compound  space group  system  method  remark  result
a single Cu adatom on bare α-Al2O3(0001)  -  -  HSE06+D3(BJ)//r2SCAN+rVV10  the same calculation in r2SCAN+rVV10 missed its lab check on metal adatoms  adsorption energy from the free atom (negative if bound) -1.068 eV
Si  -  N_i defect, net spin moment: 1 μB for charge 0, 0 μB for charge -1, metastable defect configuration for charge 0  r2SCAN meta-GGA  such values missed their lab check  emission width at 0 K (electron capture at charge 0) 0.09 eV
dehydrated a-SiO2 surface carrying free OH groups (1.4 per nm²) alongside strained, exposed Si atoms  -  C atom (in C5HF6O2; bonded to H and 2 C) of reacted hexafluoroacetylacetone (enol) (split into C5HF6O2 (on Si) and H (on O)), surface concentration Γ = 0.69 nm⁻²  r2SCAN ΔSCF on r2SCAN+rVV10 geometries  not checked against measurements; one small patch, and a learned potential made the glass; the surface is metastable, as it has a lower form; other products may be lower  core-level C 1s binding-energy shift (relative to C bonded to H and 2 C in gaseous Hhfac) -0.57 eV; initial-state part of the C 1s shift (relative to C bonded to H and 2 C in gaseous Hhfac) 0.23 eV; final-state (screening) part of the C 1s shift (relative to C bonded to H and 2 C in gaseous Hhfac) -0.80 eV
surface reaction SiH3OC(CH3)(CHC(CH3)(O))(ads) → acac(ads) + SiH3(ads) on CoSi2(111) with Si termination  -  acac: acetylacetonate  harmonic transition-state theory on rev-vdW-DF2  this method missed its lab check on barriers  log10 of the backward rate constant in s⁻¹ (300 °C, per site at unit coverages) 1.5; log10 of the reaction probability per collision from the gas (300 °C) -1.3
wurtzite CoO(0001) with 5.7 bridging OH per nm² (a model of native cobalt oxide)  -  HfCl4 adsorbed on a full inhibitor layer of butanethiol (bound by BuSH + OH* → C4H9S* + H2O; 5.7 per nm²), less one molecule per cell,, surface cell area 1.40 nm²  transition-state theory on rev-vdW-DF2//r2SCAN+rVV10  not checked against measurements; this method nearly closes the oxide's gap; with estimated vibrations  Arrhenius activation energy of molecular desorption (250 °C) 0.49 eV; log10 of the rate constant of molecular desorption in s⁻¹ (150 °C) 10.9; log10 of the rate constant of molecular desorption in s⁻¹ (250 °C) 12.1; log10 of the rate constant of molecular desorption in s⁻¹ (350 °C) 12.8
the aqueous cleavage of the B-O bond of B(OH)2-OSi(OH)3 (a cluster model of borosilicate glass) by HF with H3O⁺  -  3 further explicit waters, etchant at 1 mol/L, its parts already together, associative path  PBE0-D3(BJ)/SMD//B3LYP-D4  this method missed its lab check  Gibbs energy of the reactant complex relative to the separated reactants (25 °C) 19.5 kJ/mol; Gibbs energy of the first transition state relative to the separated reactants (B-F forms and H transfer, 25 °C) 45.9 kJ/mol; Gibbs energy of the first intermediate relative to the separated reactants (adduct, 25 °C) 14.9 kJ/mol; Gibbs energy of the second intermediate relative to the separated reactants (adduct, 25 °C) 4.5 kJ/mol; Gibbs energy of the third transition state relative to the separated reactants (B-O breaks and 2 H transfers, 25 °C) 46.6 kJ/mol; Gibbs energy of the product complex relative to the separated reactants (25 °C) 24.3 kJ/mol
a-GaZnO (Ga:Zn = 1:5)  -  nearest metal to an H on metal at an O vacancy holding one H (charge +1)  LAK ΔSCF on r2SCAN geometries  not checked against measurements; a learned potential made the glass; some sites include a lasting rearrangement of the glass  scatter (1σ) of the core-level Zn 2p binding-energy shift (over 4 sites where that is Zn) 0.31 eV
electron-impact cracking of GeHF3 gas to GeHF2⁺ + F + 2e⁻  -  -  PBE0-D3(BJ)//ωB97X-D3(BJ)  not checked against measurements  thermochemical threshold energy at 0 K 14.31 eV
clean (111) surface of copper  -  In atom (in CH3In; bonded to C, and to 3 Cu of the surface) of reacted InMe3 (split into CH3In (on Cu) and 2 × CH3 (on Cu)), surface concentration Γ = 1.14 nm⁻²  r2SCAN on r2SCAN+rVV10 geometries  other products may be lower  Bader charge of In (ground state) 0.68 e; Bader charge of In (with the core hole, counting its charge) 0.56 e; adsorbate's gain of Bader electrons with the core hole (which overstates the charge transfer) 1.10
polar orthorhombic (Pca21) ZrO2 with B on 6.25% of the cation sites and compensating vacancies on 1.56% of the O sites  -  σ = 0, Zr30B2O63 SQS (one configuration), monodomain, direction 1 = longest axis, direction 3 = +P defined from the fluorite structure  r2SCAN meta-GGA  not checked against measurements  elastic constant C11 325 GPa; elastic constant C22 345 GPa; elastic constant C33 343 GPa; elastic constant C23 123 GPa; elastic constant C13 107 GPa; elastic constant C12 129 GPa
gaseous PFCl2⁺  -  doublet, cation of: dichlorofluorophosphine  ωB97X-D3(BJ)  -  zero-point energy 0.192 eV
amorphous InGaZnO4 cooled from the melt at 3 K/ps  -  O atom (bonded to 2 In and 1 Zn at 1.94 to 2.08 Å), pristine, quenched model 2  HSE06 on r2SCAN geometries  such values missed their lab check; a learned potential made the glass  quadrupole coupling C_Q of ¹⁷O 5.25 MHz
decomposition of chemisorbed or physisorbed CH3CCCCH3 to surface-bound CH3CCCCH2 and H on Al/Rh-terminated RhAl(110)  -  -  rev-vdW-DF2  this method missed its lab check  activation barrier from the adsorbed reactant 0.73 eV
SiBr3Cl on Si-terminated tetragonal MoSi2(112)  -  -  rev-vdW-DF2  this method missed its lab check  adsorption energy (negative if bound) -0.53 eV; formation energy (against HCl(g), SiH4(g), HBr(g) and H2(g)) -3.55 eV
aqueous species SnF(OH)3²⁻  -  disphenoidal geometry, multiplicity 1  B3LYP-D4/C-PCM with no outer waters  -  bond length from Sn to F 2.401 Å; shortest bond length from Sn to hydroxide 2.144 Å; longest bond length from Sn to hydroxide 2.233 Å
pristine C54 TiSi2(001)  -  N atom (bonded to H and 2 C, and to Ti of the surface) of intact adsorbed HNMe2, surface concentration Γ = 0.64 nm⁻²  PBEsol ΔSCF on r2SCAN+rVV10 geometries  its lab check passed, but had no case like this; the thin slab distorts; the surface is metastable, as it has a lower form  core-level N 1s binding energy (from the Fermi level, calibrated to one measured line) 400.64 eV
amorphous Si3N4 with 4.3 NH2 and 4.3 NH per nm²  -  intact adsorbed N2H4, coverage 0.86 per nm²  r2SCAN on r2SCAN+rVV10 geometries  one small patch, and a learned potential made the glass; the surface is metastable, as it has a lower form  shift of the vacuum level by the adsorbate (relative to the adsorbate-free surface) -0.24 eV
gas-phase dissociative ionization e⁻ + SeH(SiMe3) → SeH⁺ + SiMe3 + 2 e⁻  -  -  B2GP-PLYP-D3(BJ)//ωB97X-D3(BJ)  not checked against measurements  thermochemical threshold energy at 0 K 13.23 eV
F⁻-induced Si–Si bond scission in the silicon model cluster Si(OH)3–SiH2OH in water  -  associative attack at 1 molar etchant, with 3 more water molecules included explicitly  DLPNO-CCSD(T)/CBS//B3LYP-D4 plus ωB97M-V/SMD solvation  this method missed its lab check; the change with temperature is unreliable; a lower path may exist  log10 of the Eyring rate per bond in s⁻¹ (80 °C, 1 mol/L of etchant) 1.7
CuAu-I ordered InGaAs2  P-4m2  Nb on Ga's site, net spin 1 μB at charge +1 and 2 μB at charge 0  HSE06 hybrid DFT  such energies were too low in their lab check  vertical emission energy if radiative (electron capture at charge +1) 0.12 eV; vertical photoionization energy (electron release from charge 0) 0.36 eV; vertical emission energy if radiative (hole capture at charge 0) 0.27 eV; vertical photoionization energy (hole release from charge +1) 0.51 eV
aqueous C6H5O7³⁻  -  singlet, protonated at alcohol O; ligand, in any protonation state: citrate  ωB97M-V/SMD//B3LYP-D4 with no outer waters  -  intrinsic atomic orbital charge on the most negative donor atom -0.79 e; intrinsic atomic orbital charge on the most positive H 0.385 e
a free-standing (100) film of 8 cation layers cut from tetragonal (P42/nmc) ZrO2  -  indexed on a 3.6 × 3.6 × 5.2 Å cell, with 3 × (O added as a peroxide) on each face per 37 Å² cell  r2SCAN+rVV10  the same calculation in HSE06 missed its lab check; it may have no barrier to the lower form; only metastable; the k-mesh can miss a band edge  ionisation energy (from the bulk band edge, mean of both faces) 6.86 eV
O-deficient, Gd-doped monoclinic ZrO2 (P21/c), 6.25% of cation sites holding Gd and 1.56% of O sites empty for charge neutrality  -  zero external stress, random alloy modelled by one Zr30Gd2O63 SQS  HSE06 hybrid DFT  not checked against measurements  shortest edge of the pseudocubic cell 5.187 Å; middle edge of the pseudocubic cell 5.209 Å; longest edge of the pseudocubic cell 5.350 Å
otherwise clean silicon (001) surface with 2×1 periodicity and a single phosphorus atom immediately below the reaction site  -  reaction SiH2* → SiH* + H* (decomposition of an adsorbed fragment; the group's H moves to a surface Si atom that is bonded to its site) bridging neighbouring atoms of two dimers in one row (Si and Si), 2.36 nm² supercell  RPBE//r2SCAN+rVV10  r2SCAN+rVV10 missed its lab check on barriers  activation barrier 0.79 eV; reverse barrier 0.72 eV
wurtzite Al0.67Sc0.33N with 25% Ga on the cation sublattice  -  zero external stress, random alloy modelled by one Al20Sc16Ga12N48 SQS  HSE06 hybrid DFT  the same calculation in r2SCAN+rVV10 missed its lab check  optical permittivity perpendicular to c 4.96; optical permittivity along c 5.16
amorphous Si2N2O surface model with NH2, OH and NH groups at respective areal densities of 1.7, 3.4 and 3.4 nm⁻²  -  MoOCl4 adsorbed, surface cell area 1.18 nm²  transition-state theory on HSE06-D3(BJ)//r2SCAN+rVV10  not checked against measurements; one patch of a glass that a learned potential made; the slab has a lower form  Arrhenius activation energy of molecular desorption (250 °C) 1.14 eV; log10 of the rate constant of molecular desorption in s⁻¹ (150 °C) 3.5; log10 of the rate constant of molecular desorption in s⁻¹ (250 °C) 6.2; log10 of the rate constant of molecular desorption in s⁻¹ (350 °C) 7.9; log10 of the rate constant of molecular desorption in s⁻¹ (450 °C) 9.1
isolated Sn⁰–Sb⁰ atom pair  -  lowest-energy state found, μ > 0 for Sb(δ+) polarity  scalar-relativistic r2SCAN  -  dipole moment (1.4 Å apart) -0.01 D; dipole moment (1.5 Å apart) -0.12 D; dipole moment (1.6 Å apart) -0.24 D; dipole moment (1.8 Å apart) -0.48 D; dipole moment (2 Å apart) -0.72 D; dipole moment (2.2 Å apart) -0.97 D
a-In–Ga–Zn–O with cation ratio In:Ga:Zn = 4:1:1  -  O atom (bonded to 2 In, 1 Ga and 1 Zn; 2.74 Å from the defect) at an O vacancy holding two H (charge +2; as one H on metal and a hydroxyl; the missing O was bonded to 3 In and 1 Ga; nearest metals In at 2.2 Å, In at 2.2 Å, In at 2.3 Å, Ga at 2.4 Å and In at 3.1 Å)  r2SCAN meta-GGA  not checked against measurements; a learned potential made the glass; without the cell's charged background, about 0.2 eV higher per unit of positive charge; with the core hole its sign may differ  initial-state O 1s binding-energy shift (relative to its element's mean in the defect-free film) 0.64 eV; initial-state O 1s binding-energy shift (relative to the same atom without the defect) 0.65 eV
elementary step *AlH(N(CH3)3) → *AlH + *N(CH3)3 on the (111) surface of platinum  -  -  r2SCAN+rVV10//rev-vdW-DF2  the same calculation in rev-vdW-DF2 missed its lab check; a pose with a barely broken bond is lower  activation barrier from the adsorbed reactant 0.78 eV
AlMe3 on the 2×1-reconstructed Ge(100) surface, Cl-terminated with one Cl on each dimer atom  -  adsorbed without dissociation, 0.78/nm²  rev-vdW-DF2//r2SCAN+rVV10  not checked against measurements; counts from the monomer, though the vapour can be largely dimers; at best metastable, as a reacted form is lower in r2SCAN+rVV10  adsorption energy (negative if bound) -0.35 eV
one iridium atom on an unsupported hexagonal BN monolayer with a 21.8° tilt boundary of five- and seven-membered rings, with B-B bonds  -  -  RPBE on r2SCAN+rVV10 geometries  the same calculation in r2SCAN+rVV10 missed its lab check  binding energy (at its deepest site, against the free atom, positive if bound) 2.92 eV; energy relative to the free atom (at the transition state for passing through) -0.26 eV; energy relative to an adatom on the pristine sheet (at its deepest site) -2.69 eV; energy relative to an adatom on the pristine sheet (at the transition state for passing through) -0.03 eV
a-In–Ga–Zn–O with cation ratio In:Ga:Zn = 10:1:1  -  In atom (bonded to 6 O at 2.14 to 2.27 Å), pristine, quenched model 4  r2SCAN with semicore states  such values missed their lab check, which had only other elements; a learned potential made the glass  quadrupole coupling C_Q of ¹¹⁵In 184 MHz